First-principles data

When zinc oxide (0001) covered by ScIn₃ is calculated with r2SCAN, the interface energy is -2.44 J/m².

When InAlAs₂(001) covered by thulium is calculated with r2SCAN, the interface energy is -2.95 J/m².